Relaxed structures from a DFT study of interstitial O near the interface of SiO2 on Si0.75Ge0.25(001) strained to Si

They can include metastable forms and reference structures, such as a clean host or a free molecule. Learned potentials proposed many of the starting structures, and made any amorphous part.

A periodic cell (Ge20H6O70Si113), relaxed in r2SCAN:
209
Lattice="10.8886 0 0 0 10.8886 0 0.5327 0.1803 30.2467" pbc="T T T"
O 2.817 8.207 0.158
O 8.327 2.723 0.261
Si 1.659 7.113 0.605
Si 3.937 9.329 0.636
Si 1.275 1.281 0.71
Si 4.392 4.117 0.655
Si 7.25 1.579 0.773
Si 7.45 7.384 0.767
Si 9.141 9.104 0.753
Si 9.443 3.788 0.857
Si 2.809 5.425 1.855
Si 5.58 8.213 1.947
Si 2.827 0.051 1.972
Si 8.319 5.534 1.977
Si 0.096 8.212 1.973
Si 5.678 2.775 2.062
Si 8.294 10.858 2.095
Si 0.052 2.614 2.186
Si 4.213 1.412 3.33
Si 1.5 4.082 3.325
Si 4.202 6.786 3.262
Si 1.469 9.566 3.345
Si 6.996 4.161 3.401
Si 9.7 6.816 3.381
Si 6.852 9.564 3.408
Si 9.614 1.284 3.521
Si 2.877 2.773 4.712
Ge 5.532 5.459 4.744
Si 2.87 8.185 4.653
Si 8.298 8.201 4.709
Ge 5.509 0.033 4.79
Si 8.312 2.766 4.777
Ge 0.14 5.422 4.764
Ge 0.125 10.83 4.843
Ge 1.518 1.41 6.147
Ge 1.537 6.848 6.129
Ge 6.943 6.856 6.138
Si 4.153 9.513 6.137
Ge 6.931 1.423 6.175
Si 4.192 4.092 6.157
Si 9.66 4.071 6.176
Si 9.609 9.489 6.191
Si 5.551 2.772 7.549
Si 8.301 5.447 7.51
Si 2.871 5.462 7.539
Si 5.543 8.208 7.52
Si 11.005 8.167 7.53
Si 2.843 10.889 7.525
Si 8.294 10.901 7.544
Si 11.015 2.74 7.553
Si 4.182 1.395 8.863
Si 9.64 1.386 8.912
Si 1.514 4.083 8.888
Si 6.952 4.106 8.893
Si 4.206 6.849 8.904
Si 9.649 6.802 8.873
Si 1.477 9.533 8.883
Si 6.913 9.549 8.886
Si 8.295 8.177 10.207
Si 2.882 2.753 10.264
Si 8.306 2.772 10.281
Ge 11.001 5.415 10.261
Ge 5.575 5.46 10.284
Si 2.851 8.22 10.267
Ge 5.52 10.924 10.257
Ge 10.999 10.881 10.293
Si 9.59 9.494 11.629
Ge 1.538 1.39 11.684
Ge 6.882 1.447 11.671
Si 4.213 4.092 11.68
Si 9.67 4.072 11.706
Ge 1.504 6.814 11.655
Ge 6.983 6.849 11.691
Si 4.163 9.587 11.679
Si 8.218 10.865 12.946
Si 2.892 5.45 13.046
Si 10.933 8.129 12.99
Si 5.56 8.255 12.986
Si 11.052 2.732 13.068
Si 5.533 2.804 13.138
Si 8.347 5.444 13.085
Si 2.862 10.924 13.141
Si 9.604 1.287 14.242
Si 4.253 6.895 14.334
Si 1.411 9.446 14.311
Si 1.574 4.081 14.43
Si 6.879 9.585 14.388
Si 6.993 4.129 14.473
Si 9.666 6.811 14.482
Si 4.191 1.458 14.558
Si 10.891 10.761 15.599
Si 8.386 2.655 15.694
Si 2.808 8.171 15.675
Si 8.307 8.292 15.721
Ge 11.111 5.445 15.835
Ge 5.751 5.723 15.767
Ge 5.594 10.963 15.897
Si 3.05 2.998 15.984
O 1.032 0.964 16.265
Si 10.07 3.652 16.977
Si 3.84 9.76 17.016
Si 4.263 4.618 17.122
Si 1.857 6.599 17.139
Si 9.43 9.754 17.123
Si 7.323 1.182 17.176
Ge 6.698 7.442 17.243
Si 0.796 2.04 17.453
O 2.312 2.639 17.465
H 2.862 10.725 17.576
O 3.073 5.627 17.66
O 8.379 10.905 17.674
H 9.59 4.017 18.317
O 5.137 4.078 18.389
O 9.978 8.898 18.412
O 6.854 2.058 18.469
O 1.176 7.267 18.455
Si 5.16 8.736 18.553
O 11.213 1.21 18.765
O 7.314 6.985 18.893
Si 6.398 3.443 19.183
Si 10.691 7.663 19.206
O 7.659 4.458 19.33
O 9.763 6.329 19.311
O 5.875 9.949 19.406
Si 8.218 5.952 19.705
O 4.604 7.668 19.663
Si 10.954 1.286 20.36
O 9.368 1.247 20.737
O 5.865 3.079 20.651
O 11.102 8.208 20.674
O 0.709 2.673 20.845
Si 5.665 10.431 20.944
O 0.734 10.843 21.019
O 4.628 0.772 21.078
O 3.283 2.992 21.258
O 8.138 6.139 21.315
Si 4.631 7.671 21.288
Si 4.722 2.332 21.506
O 7.072 10.956 21.502
O 1.658 5.021 21.622
Si 10.959 9.495 21.64
Si 8.614 0.311 21.836
Si 1.805 3.398 21.779
O 3.131 7.304 21.764
O 5.077 9.161 21.769
O 5.652 6.592 21.918
O 9.375 9.771 21.864
Si 7.059 6.056 22.512
Si 2.391 6.114 22.563
O 5.191 2.489 23.049
O 6.94 4.519 23.009
O 0.768 9.193 23.06
O 8.711 1.013 23.282
O 1.493 2.876 23.273
O 3.533 5.285 23.365
O 1.374 6.72 23.656
O 7.507 6.976 23.771
Si 6.154 3.447 23.931
H 1.905 3.292 24.037
Si 0.616 8.043 24.185
O 9.956 7.675 24.385
Si 8.089 1.191 24.755
O 7.159 2.512 24.778
Si 3.897 5.117 24.921
O 5.264 4.277 24.995
Si 8.549 7.208 24.99
O 7.228 10.751 25.147
O 2.664 4.254 25.535
O 4.06 6.567 25.597
O 1.23 8.549 25.579
O 9.326 1.428 25.769
O 8.733 5.798 25.782
O 8.017 8.366 26.002
O 5.474 8.812 25.978
H 2.733 10.552 25.975
Si 6.914 9.544 26.189
O 0.737 2.701 26.417
Si 2.088 9.417 26.644
Si 4.545 7.672 26.677
Si 10.139 2.236 26.901
Si 2.01 3.589 26.855
O 9.332 3.603 27.259
Si 8.961 5.186 27.261
O 3.235 8.425 27.264
O 3.12 2.65 27.553
O 5.284 4.184 27.689
O 6.931 10.216 27.668
O 1.626 4.797 27.846
O 5.383 6.863 27.815
O 1.098 9.984 27.795
O 5.36 1.473 27.987
O 10.173 6.032 27.955
O 10.337 1.196 28.134
O 7.595 5.384 28.093
Si 4.557 2.848 28.263
Si 6.013 5.473 28.37
Si 6.149 0.262 28.732
Si 0.578 5.55 28.811
Si 11.015 10.771 28.818
O 9.909 9.741 29.416
O 1.377 6.764 29.517
O 5.1 10.216 29.543
H 7.702 7.337 29.578
O 7.216 0.965 29.712
H 2.316 2.393 29.947
O 4.389 3.14 29.851
O 10.927 4.478 29.882
O 5.763 5.381 29.975
O 0.941 0.336 30.136

A periodic cell (Ge20H6O70Si113, charge -2), relaxed in r2SCAN:
209
Lattice="10.8886 0 0 0 10.8886 0 0.5327 0.1803 30.2467" pbc="T T T"
O 2.823 8.223 0.147
O 8.327 2.737 0.251
Si 1.678 7.127 0.62
Si 3.941 9.34 0.646
Si 1.279 1.278 0.702
Si 4.388 4.101 0.653
Si 7.257 1.588 0.775
Si 7.452 7.39 0.773
Si 9.149 9.091 0.755
Si 9.435 3.786 0.896
Si 2.814 5.425 1.845
Si 5.58 8.223 1.943
Si 2.827 0.059 1.97
Si 8.309 5.539 1.982
Si 0.096 8.212 1.976
Si 5.673 2.769 2.058
Si 8.3 10.857 2.076
Si 0.049 2.595 2.186
Si 4.194 6.799 3.249
Si 4.205 1.42 3.328
Si 1.497 4.081 3.306
Si 1.466 9.574 3.339
Si 6.982 4.167 3.393
Si 9.692 6.824 3.378
Si 6.855 9.575 3.396
Si 9.6 1.283 3.52
Si 2.864 8.192 4.635
Si 2.87 2.785 4.694
Ge 0.132 5.423 4.744
Ge 5.515 5.469 4.727
Si 8.293 8.215 4.689
Ge 5.504 0.039 4.777
Si 8.298 2.776 4.758
Ge 0.114 10.835 4.832
Ge 1.503 1.428 6.125
Si 4.173 4.109 6.14
Ge 1.522 6.861 6.109
Ge 6.929 6.874 6.108
Si 4.142 9.522 6.12
Ge 6.916 1.443 6.16
Si 9.643 4.084 6.155
Si 9.593 9.502 6.177
Si 5.532 2.795 7.524
Si 10.996 2.757 7.527
Si 2.854 5.478 7.517
Si 8.283 5.466 7.473
Si 5.533 8.219 7.494
Si 10.988 8.182 7.505
Si 2.83 10.904 7.491
Si 8.28 10.92 7.522
Si 4.159 1.418 8.826
Si 9.616 6.827 8.835
Si 1.463 9.555 8.847
Si 9.621 1.411 8.89
Si 1.488 4.106 8.861
Si 6.931 4.138 8.862
Si 4.191 6.87 8.874
Si 6.9 9.565 8.856
Si 2.856 2.772 10.23
Si 8.278 2.804 10.246
Ge 10.96 5.443 10.217
Si 2.84 8.248 10.225
Si 8.281 8.205 10.187
Ge 5.494 10.938 10.211
Ge 5.552 5.483 10.266
Ge 10.987 10.906 10.262
Ge 6.853 1.466 11.61
Si 4.184 4.098 11.649
Ge 1.474 6.844 11.585
Si 9.59 9.523 11.607
Si 4.135 9.622 11.648
Ge 1.519 1.417 11.662
Si 9.634 4.111 11.673
Ge 6.948 6.896 11.667
Si 8.199 10.904 12.888
Si 11.02 2.768 13.024
Si 2.836 5.473 12.971
Si 10.964 8.171 12.96
Si 5.523 8.312 12.968
Si 5.491 2.778 13.095
Si 8.312 5.493 13.051
Si 2.841 10.954 13.13
Si 9.573 1.332 14.198
Si 4.146 6.942 14.239
Si 1.423 9.485 14.337
Si 6.852 9.676 14.35
Si 1.525 4.123 14.385
Si 6.918 4.148 14.377
Si 9.64 6.899 14.413
Si 4.158 1.459 14.581
Si 8.349 2.733 15.617
Ge 5.659 5.754 15.586
Si 8.239 8.341 15.638
Si 10.844 10.798 15.568
Si 2.874 8.248 15.719
Ge 11.056 5.509 15.771
Si 2.993 3.043 15.95
Ge 5.574 10.973 15.948
O 0.973 0.986 16.278
Si 9.992 3.74 16.942
Si 4.204 4.697 17.031
Si 7.305 1.316 17.146
Si 1.802 6.661 17.075
Ge 7.137 6.883 17.072
Si 9.338 9.816 17.066
Si 4.317 9.361 17.201
Si 0.726 2.099 17.43
O 2.24 2.701 17.428
O 8.363 0.143 17.638
O 2.995 5.665 17.603
H 3.373 10.199 18.021
H 9.444 4.132 18.258
O 5.055 4.153 18.315
O 6.945 2.304 18.42
O 1.032 7.252 18.387
O 9.923 9.009 18.379
O 11.164 1.282 18.764
Si 5.964 8.178 18.806
Si 6.336 3.633 19.147
Si 10.601 7.754 19.162
O 7.41 4.828 19.416
O 9.578 6.511 19.381
O 6.05 9.78 19.379
O 4.735 7.455 19.693
O 7.224 7.593 19.837
Si 8.079 6.232 19.967
Si 10.911 1.317 20.351
O 5.788 3.154 20.588
O 11.118 8.28 20.612
O 9.33 1.248 20.743
O 4.705 0.728 20.881
O 0.653 2.696 20.874
Si 5.718 10.345 20.851
O 0.719 10.894 21.026
O 3.246 2.857 21.276
Si 4.693 7.597 21.299
Si 4.732 2.26 21.409
O 7.056 10.924 21.549
O 1.701 4.988 21.594
O 8.234 6.001 21.582
Si 10.966 9.525 21.616
O 5.071 9.128 21.722
Si 8.596 0.3 21.842
Si 1.798 3.365 21.781
O 3.168 7.272 21.764
O 9.386 9.778 21.884
O 5.669 6.562 22.087
Si 2.407 6.091 22.537
Si 7.058 5.995 22.68
O 5.232 2.35 22.958
O 0.777 9.186 23.033
O 6.88 4.463 23.177
O 8.71 1.011 23.292
O 1.467 2.888 23.291
O 3.517 5.248 23.372
O 1.362 6.699 23.61
O 7.47 6.927 23.949
Si 6.077 3.304 23.952
H 1.835 3.352 24.05
Si 0.621 8.029 24.146
O 9.96 7.68 24.394
Si 8.092 1.135 24.767
O 7.072 2.383 24.831
Si 3.86 5.052 24.921
O 5.091 4.028 25.013
Si 8.597 7.175 25.07
O 7.315 10.647 25.161
O 1.258 8.525 25.539
O 2.549 4.329 25.552
O 4.167 6.483 25.594
O 9.324 1.434 25.776
O 8.846 5.754 25.82
O 5.533 8.758 25.993
H 2.772 10.512 25.97
O 8.086 8.306 26.129
Si 6.971 9.485 26.236
O 0.738 2.677 26.449
Si 2.115 9.372 26.618
Si 4.59 7.617 26.669
Si 10.142 2.205 26.925
Si 2 3.586 26.874
O 3.257 8.361 27.215
O 9.351 3.569 27.327
Si 9.008 5.157 27.31
O 3.166 2.658 27.489
O 5.344 4.173 27.684
O 6.946 10.202 27.692
O 5.404 6.844 27.845
O 1.126 9.937 27.773
O 1.646 4.746 27.926
O 5.374 1.464 27.971
O 10.209 6.012 28.004
O 10.347 1.137 28.127
O 7.63 5.39 28.107
Si 4.584 2.847 28.238
Si 6.05 5.459 28.391
Si 6.157 0.262 28.739
Si 11.048 10.724 28.809
Si 0.608 5.54 28.868
O 9.944 9.698 29.408
O 1.409 6.775 29.521
O 5.1 10.23 29.547
H 7.694 7.345 29.584
O 7.223 0.983 29.703
O 4.382 3.146 29.82
H 2.302 2.397 29.934
O 10.951 4.493 29.951
O 5.792 5.356 29.989
O 0.986 0.309 30.107

A periodic cell (Ge20H6O70Si113, charge -1, net moment 1 μB), relaxed in r2SCAN:
209
Lattice="10.8886 0 0 0 10.8886 0 0.5327 0.1803 30.2467" pbc="T T T"
O 2.822 8.209 0.146
O 8.337 2.727 0.245
Si 1.669 7.12 0.613
Si 3.933 9.332 0.645
Si 1.28 1.272 0.726
Si 4.389 4.126 0.677
Si 7.254 1.592 0.77
Si 7.456 7.378 0.76
Si 9.142 9.097 0.75
Si 9.455 3.777 0.866
Si 2.807 5.429 1.862
Si 5.583 8.209 1.933
Si 2.83 0.045 1.982
Si 8.331 5.529 1.964
Si 0.099 8.212 1.969
Si 5.687 2.778 2.063
Si 8.293 10.856 2.078
Si 0.053 2.599 2.194
Si 4.224 1.407 3.324
Si 1.506 4.072 3.318
Si 4.209 6.786 3.253
Si 1.476 9.555 3.345
Si 7.012 4.156 3.392
Si 9.711 6.809 3.366
Si 6.86 9.556 3.391
Si 9.611 1.269 3.517
Si 2.879 8.173 4.643
Si 2.886 2.765 4.696
Ge 0.143 5.412 4.75
Ge 5.54 5.451 4.724
Si 8.308 8.193 4.68
Si 8.316 2.756 4.765
Ge 0.126 10.818 4.832
Ge 5.518 10.909 4.776
Ge 1.526 1.4 6.124
Si 4.198 4.084 6.135
Ge 1.542 6.836 6.113
Ge 6.958 6.845 6.106
Si 4.166 9.496 6.122
Ge 6.937 1.413 6.16
Si 9.666 4.059 6.16
Si 9.612 9.474 6.17
Si 0.133 2.724 7.526
Si 5.552 2.763 7.521
Si 2.878 5.447 7.514
Si 8.306 5.437 7.479
Si 5.563 8.181 7.489
Si 11.005 8.152 7.504
Si 2.851 10.874 7.492
Si 8.302 10.884 7.518
Si 4.189 1.378 8.827
Si 9.647 6.79 8.842
Si 1.487 9.517 8.844
Si 9.649 1.368 8.882
Si 1.519 4.067 8.856
Si 6.958 4.096 8.856
Si 4.223 6.829 8.866
Si 6.934 9.516 8.853
Si 2.883 2.728 10.224
Si 8.308 2.756 10.234
Ge 10.999 5.404 10.216
Si 2.871 8.206 10.212
Si 8.316 8.162 10.196
Ge 5.527 10.886 10.199
Ge 5.58 5.437 10.259
Ge 11.012 10.862 10.258
Ge 6.9 1.392 11.596
Si 4.224 4.038 11.639
Ge 1.533 6.792 11.582
Si 9.641 9.467 11.618
Si 4.157 9.582 11.634
Ge 1.542 1.374 11.653
Si 9.655 4.072 11.654
Ge 6.976 6.844 11.661
Si 5.542 8.263 12.944
Si 8.252 10.849 12.894
Si 11.042 2.73 13.004
Si 2.894 5.416 12.967
Si 8.329 5.429 13.042
Si 11.019 8.102 12.963
Si 5.522 2.688 13.063
Si 2.861 10.903 13.117
Si 9.619 1.291 14.202
Si 4.201 6.886 14.244
Si 6.921 4.065 14.349
Si 1.465 9.436 14.347
Si 6.877 9.616 14.321
Si 1.566 4.067 14.357
Si 9.66 6.835 14.408
Si 4.169 1.406 14.568
Si 8.383 2.696 15.605
Ge 5.708 5.693 15.593
Si 8.265 8.312 15.624
Si 10.878 10.751 15.567
Ge 11.1 5.441 15.74
Si 2.89 8.151 15.728
Si 3.013 2.999 15.929
Ge 5.641 10.952 15.906
O 1.031 0.872 16.341
Ge 7.821 6.23 16.593
Si 10.036 3.686 16.924
Si 4.211 4.654 17.024
Si 7.342 1.282 17.132
Si 1.796 6.586 17.094
Si 4.384 9.322 17.128
Si 9.355 9.793 17.05
Si 0.76 2.043 17.431
O 2.275 2.654 17.415
O 3.024 5.634 17.63
O 8.367 10.985 17.65
H 3.514 10.088 18.076
O 5.022 4.066 18.309
H 9.539 4.067 18.267
O 6.934 2.233 18.415
O 0.997 7.161 18.401
O 9.98 9.028 18.362
O 11.162 1.295 18.793
Si 5.62 8.371 18.925
O 6.955 7.416 18.987
Si 6.316 3.562 19.117
Si 10.577 7.741 19.144
O 7.388 4.775 19.321
O 9.44 6.588 19.299
O 6 9.807 19.639
Si 7.898 6.276 19.695
O 4.571 7.611 19.925
Si 10.874 1.312 20.374
O 5.799 3.14 20.582
O 11.068 8.237 20.609
O 9.285 1.241 20.762
O 0.611 2.684 20.925
O 4.622 0.807 21.03
O 0.664 10.866 21.021
Si 5.63 10.437 21.085
O 3.217 2.999 21.226
O 7.86 6.405 21.314
Si 4.679 2.375 21.445
Si 4.487 7.735 21.535
Si 10.909 9.494 21.605
O 1.575 5.022 21.662
O 7 10.989 21.728
Si 1.754 3.397 21.803
O 9.318 9.748 21.843
Si 8.582 0.302 21.892
O 2.968 7.369 21.934
O 4.922 9.25 21.952
O 5.466 6.688 22.279
Si 2.261 6.105 22.645
Si 6.949 6.15 22.616
O 5.159 2.549 22.987
O 6.936 4.57 22.989
O 0.731 9.165 23.015
O 8.801 0.972 23.345
O 1.509 2.861 23.306
O 3.416 5.264 23.408
O 1.219 6.673 23.736
Si 6.142 3.471 23.88
O 7.492 6.998 23.88
H 1.962 3.264 24.054
Si 0.568 8.081 24.197
O 9.902 7.812 24.464
O 7.139 2.503 24.699
Si 8.08 1.188 24.767
Si 3.875 5.109 24.938
O 5.264 4.3 24.96
Si 8.54 7.249 25.078
O 7.21 10.749 25.154
O 1.258 8.625 25.538
O 2.684 4.208 25.572
O 4.035 6.564 25.608
O 9.26 1.455 25.836
O 8.79 5.831 25.829
O 5.445 8.823 25.975
H 2.771 10.598 26.011
O 7.979 8.374 26.107
Si 6.879 9.561 26.215
O 0.707 2.696 26.426
Si 2.095 9.46 26.642
Si 4.519 7.681 26.679
Si 10.114 2.25 26.943
Si 1.975 3.584 26.879
O 9.333 3.628 27.308
Si 8.95 5.205 27.312
O 3.212 8.438 27.262
O 3.06 2.649 27.619
O 5.211 4.21 27.688
O 6.886 10.25 27.678
O 1.57 4.83 27.809
O 5.355 6.881 27.822
O 1.085 10.015 27.776
O 5.328 1.502 27.986
O 7.544 5.379 28.073
O 10.125 6.057 28.056
O 10.326 1.212 28.171
Si 4.514 2.864 28.287
Si 5.97 5.483 28.373
Si 6.116 0.297 28.745
Si 0.568 5.558 28.842
Si 11.013 10.778 28.83
O 9.914 9.735 29.409
O 1.391 6.765 29.522
H 7.706 7.33 29.57
O 5.073 10.25 29.553
O 7.198 1.001 29.701
O 4.382 3.148 29.874
O 10.97 4.454 29.902
H 2.316 2.385 29.963
O 5.744 5.389 29.977
O 0.954 0.324 30.14

A periodic cell (Ge20H6O70Si113, charge -2), relaxed in r2SCAN:
209
Lattice="10.8886 0 0 0 10.8886 0 0.5327 0.1803 30.2467" pbc="T T T"
O 2.827 8.218 0.131
O 8.343 2.734 0.236
Si 1.679 7.132 0.627
Si 1.295 1.284 0.744
Si 4.396 4.129 0.695
Si 3.936 9.334 0.658
Si 7.264 1.604 0.785
Si 7.469 7.387 0.781
Si 9.149 9.101 0.765
Si 9.458 3.776 0.883
Si 2.813 5.436 1.867
Si 5.585 8.215 1.939
Si 2.839 0.045 1.992
Si 8.342 5.53 1.974
Si 0.103 8.218 1.978
Si 5.697 2.785 2.075
Si 8.299 10.86 2.084
Si 0.055 2.598 2.204
Si 4.229 1.414 3.33
Si 1.516 4.07 3.318
Si 4.21 6.797 3.258
Si 7.026 4.16 3.402
Si 9.716 6.815 3.373
Si 1.486 9.555 3.354
Si 6.869 9.556 3.396
Si 9.609 1.273 3.529
Si 2.884 8.174 4.644
Si 2.891 2.768 4.694
Ge 0.143 5.406 4.749
Ge 5.54 5.454 4.725
Si 8.313 8.195 4.673
Si 8.318 2.76 4.769
Ge 0.127 10.817 4.835
Ge 5.517 10.905 4.777
Ge 1.53 1.405 6.125
Si 4.197 4.086 6.138
Ge 1.544 6.836 6.115
Ge 6.962 6.853 6.109
Si 4.164 9.494 6.127
Ge 6.937 1.415 6.163
Si 9.664 4.058 6.166
Si 9.609 9.47 6.17
Si 11.016 2.721 7.526
Si 5.545 2.762 7.519
Si 2.877 5.442 7.51
Si 8.305 5.435 7.476
Si 10.997 8.147 7.498
Si 5.557 8.179 7.487
Si 2.849 10.871 7.489
Si 8.302 10.878 7.512
Si 4.184 1.377 8.823
Si 6.958 4.093 8.848
Si 9.64 6.791 8.84
Si 1.484 9.512 8.835
Si 6.937 9.509 8.848
Si 9.643 1.363 8.877
Si 1.519 4.063 8.853
Si 4.214 6.831 8.861
Si 2.877 2.723 10.219
Si 8.302 2.753 10.224
Ge 5.571 5.431 10.249
Ge 10.994 5.4 10.209
Si 2.863 8.204 10.204
Si 8.31 8.157 10.193
Ge 5.521 10.88 10.191
Ge 11.002 10.851 10.252
Ge 1.531 1.371 11.647
Ge 6.892 1.395 11.588
Si 4.213 4.035 11.634
Si 9.644 4.071 11.645
Ge 1.522 6.794 11.583
Si 9.626 9.462 11.62
Si 4.144 9.582 11.628
Ge 6.966 6.841 11.656
Si 5.526 8.26 12.936
Si 8.242 10.849 12.886
Si 11.029 2.728 12.995
Si 2.887 5.412 12.959
Si 8.315 5.417 13.029
Si 10.997 8.093 12.969
Si 5.504 2.682 13.054
Si 2.85 10.899 13.109
Si 9.609 1.288 14.197
Si 4.193 6.881 14.239
Si 1.558 4.064 14.345
Si 6.907 4.055 14.337
Si 1.454 9.432 14.342
Si 6.86 9.62 14.308
Si 9.63 6.822 14.41
Si 4.152 1.407 14.56
Si 8.369 2.692 15.597
Ge 5.709 5.689 15.583
Si 8.245 8.329 15.618
Si 10.867 10.747 15.56
Ge 11.089 5.435 15.729
Si 2.88 8.146 15.72
Si 3.004 3.004 15.916
Ge 5.626 10.953 15.898
O 1.016 0.864 16.349
Ge 7.815 6.254 16.588
Si 10.021 3.687 16.915
Si 4.203 4.658 17.013
Si 9.339 9.8 17.042
Si 7.328 1.282 17.127
Si 1.784 6.583 17.083
Si 4.372 9.32 17.121
Si 0.749 2.05 17.422
O 2.264 2.659 17.405
O 3.014 5.635 17.627
O 8.357 10.992 17.658
H 3.506 10.078 18.081
O 5.008 4.069 18.306
H 9.529 4.061 18.262
O 6.919 2.233 18.415
O 0.987 7.16 18.395
O 9.966 9.029 18.356
O 11.162 1.316 18.799
Si 5.608 8.374 18.92
O 6.944 7.421 18.995
Si 6.302 3.565 19.11
Si 10.568 7.744 19.132
O 7.375 4.776 19.32
O 9.435 6.589 19.303
O 5.99 9.808 19.641
Si 7.89 6.277 19.688
O 4.564 7.614 19.931
Si 10.869 1.32 20.375
O 5.786 3.147 20.579
O 11.062 8.242 20.599
O 9.28 1.246 20.765
O 0.602 2.686 20.949
O 4.619 0.81 21.035
O 0.657 10.87 21.018
Si 5.626 10.439 21.085
O 3.209 2.996 21.244
O 7.855 6.405 21.311
Si 4.676 2.378 21.448
Si 4.486 7.738 21.54
Si 10.904 9.495 21.596
O 1.574 5.025 21.673
O 6.996 10.99 21.728
Si 1.748 3.4 21.82
O 9.313 9.75 21.84
Si 8.578 0.304 21.893
O 2.969 7.372 21.943
O 4.919 9.254 21.957
O 5.466 6.695 22.287
Si 6.951 6.153 22.616
Si 2.261 6.109 22.654
O 5.164 2.549 22.988
O 6.936 4.573 22.99
O 0.729 9.167 23.005
O 8.799 0.971 23.346
O 1.504 2.873 23.326
O 3.414 5.268 23.419
O 1.214 6.679 23.74
Si 6.144 3.474 23.882
O 7.501 6.998 23.88
H 1.955 3.28 24.074
Si 0.568 8.092 24.197
O 9.902 7.83 24.466
O 7.145 2.507 24.699
Si 8.086 1.192 24.773
Si 3.879 5.114 24.948
O 5.266 4.301 24.96
Si 8.544 7.256 25.083
O 7.216 10.755 25.163
O 1.268 8.642 25.527
O 2.687 4.218 25.584
O 4.047 6.572 25.608
O 9.273 1.466 25.83
O 8.806 5.84 25.831
O 5.447 8.832 25.987
H 2.785 10.603 26.015
O 7.978 8.378 26.109
Si 6.882 9.57 26.23
O 0.715 2.702 26.433
Si 2.099 9.469 26.645
Si 4.524 7.686 26.689
Si 10.121 2.256 26.949
Si 1.981 3.591 26.896
O 9.336 3.634 27.302
Si 8.96 5.214 27.318
O 3.209 8.438 27.261
O 3.07 2.654 27.624
O 5.217 4.215 27.69
O 6.895 10.26 27.688
O 1.573 4.835 27.821
O 5.357 6.883 27.828
O 1.082 10.026 27.766
O 5.335 1.506 27.989
O 7.547 5.388 28.062
O 10.135 6.061 28.059
O 10.327 1.214 28.169
Si 4.524 2.869 28.298
Si 5.976 5.486 28.385
Si 6.122 0.304 28.763
Si 11.022 10.787 28.839
Si 0.573 5.565 28.862
O 9.929 9.744 29.419
O 1.4 6.772 29.53
H 7.712 7.327 29.593
O 5.078 10.254 29.559
O 7.204 1.015 29.709
O 4.395 3.154 29.88
O 10.969 4.458 29.911
H 2.329 2.411 29.992
O 5.755 5.387 29.983
O 0.984 0.344 30.126
